First-principles data

tetragonal KPbO2F [P4/mbm, no. 127] / DFT-r2SCAN / volume: 15.7 Å³/atom
MnTaF7 [Imma] / r²SCAN+U / heat of formation: -3.31 eV atom⁻¹
tetragonal YOBr [P4/nmm, no. 129] / DFT-r2SCAN / volume: 21.1 Å³/atom
KVO2 [I-42d] / DFT-PBEsol / heat of formation: -1.96 eV atom⁻¹
tetragonal Ba2Fe2OSe2F2 [I4/mmm, no. 139], double counting: following, kelvin: 600 / PBEsol+DMFT at 600 K / magnetic-ion share of the DMFT DOS at the gap edge where that share is smaller (0 if gapless or if a wide band sets the gap): 32 %
monoclinic AgCuSiS3 [Cc, no. 9] / r²SCANh / magnetic moment per atom: 0.00 μB/atom
orthorhombic Ba2PdTiO5 [Pmm2, no. 25], share: 15 / HSE06 with 15% exact exchange / Eg (HSE06, α = 15%): 0.73 eV
SrPt2Cu3 [P6/mmm] / DFT-r2SCAN / heat of formation: -0.38 eV atom⁻¹
tetragonal Np3Ru2Hg [P4/mmm, no. 123] / DFT-PBE / crystallographic density Dx: 14.65 g cm⁻³ / signed distance to the hull of all other phases (positive above): 111 meV/atom / cohesive energy per atom: 4.80 eV atom⁻¹ / D(EF): 1.98 per eV per atom
M'-LuTaO4 [P2/c] / DFT-PBEsol / magnetic moment per atom: 0.00 μB/atom
rhombohedral ScInS2 [R-3m, no. 166] / DFT-r2SCAN (remark: the crystal is unstable) / S release energy relative to solid S: 1.02 eV per S atom
tetragonal CeIr2ZnSi [P4/nmm, no. 129] / DFT-PBE / energy of the lowest non-ferromagnetic order relative to the ferromagnetic state: 1 meV per magnetic atom
LuNiSn [Pnma] / DFT-r2SCAN / crystallographic density Dx: 10.16 g cm⁻³ / signed distance to the hull of all other phases (positive above): -47 meV/atom / cohesive energy per atom: 4.74 eV atom⁻¹ / D(EF): 0.45 per eV per atom
rhombohedral CsRh3SnS2 [R-3m, no. 166] / DFT-r2SCAN / crystallographic density Dx: 5.69 g cm⁻³ / signed distance to the hull of all other phases (positive above): 196 meV/atom / cohesive energy per atom: 4.24 eV atom⁻¹ / D(EF): 0.49 per eV per atom
monoclinic Na(HF)2F·H2O [Cc, no. 9] / r²SCAN+rVV10 / heat of formation: -1.80 eV atom⁻¹
monoclinic Sr9FeO10 [C2/m, no. 12] / r²SCAN+U / largest local moment: 3.10 Bohr magnetons / magnetic polarization J: 0.00 T / energy of the lowest non-ferromagnetic order relative to the ferromagnetic state: -15.7 meV per magnetic atom
LiNdSeS [R3m] / DFT-r2SCAN / crystallographic density Dx: 4.62 g cm⁻³ / signed distance to the hull of all other phases (positive above): 15 meV/atom
rhombohedral NaMn2O4 [R3m, no. 160] / DFT-PBE / magnetic moment per atom: 0.29 μB/atom
monoclinic NaSnO(AsO4) [C2/c, no. 15] / DFT-PBE / magnetic moment per atom: 0.00 μB/atom
Tl2NiF4 [I4/mmm] / r²SCAN+rVV10 / theoretical band-gap energy: 2.86 eV
Rb2CuFeF6 [I4/mmm] / r²SCAN+U / crystallographic density Dx: 4.65 g cm⁻³ / signed distance to the hull of all other phases (positive above): 23 meV/atom
ScCoB2 [Pnma] / DFT-r2SCAN / heat of formation: -0.66 eV atom⁻¹
Mg2HfTiO6 [R3] / r²SCANh / volume: 10.7 Å³/atom
tetragonal BaPd2SnAs [I4/mmm, no. 139] / DFT-r2SCAN / magnetic moment per atom: 0.00 μB/atom
orthorhombic KTlBr2 [Amm2, no. 38] / DFT-HSE06 / theoretical band-gap energy: 2.80 eV
orthorhombic PdCl2 [Immm, no. 71] / HSE06+D3 / magnetic moment per atom: 0.00 μB/atom
LiCo2As2 [I4/mmm] / DFT-r2SCAN / bulk modulus: 80 GPa
orthorhombic K2BrCl [Cmc2_1, no. 36] / HSEsol / theoretical band-gap energy: 5.74 eV
MgS [Pm-3n] / DFT-r2SCAN / crystallographic density Dx: 1.68 g cm⁻³ / signed distance to the hull of all other phases (positive above): 123 meV/atom; vs measured: MgS (cubic, Fm-3m): density = 2.68 g/cm³ (298 K)
tetragonal Sr2CoSbO6 [P4/m, no. 83] / DFT-r2SCAN / largest local moment: 2.88 Bohr magnetons / magnetic polarization J: 0.00 T / energy of the lowest non-ferromagnetic order relative to the ferromagnetic state: -190 meV per magnetic atom
α-MnSe [Fm-3m, no. 225] / DFT-HSE06 / largest local moment: 4.49 Bohr magnetons / magnetic polarization J: 0.00 T / energy of the lowest non-ferromagnetic order relative to the ferromagnetic state: -56 meV per magnetic atom
tetragonal SiO2 [I4/mcm, no. 140] / DFT-HSE06 / magnetic moment per atom: 0.00 μB/atom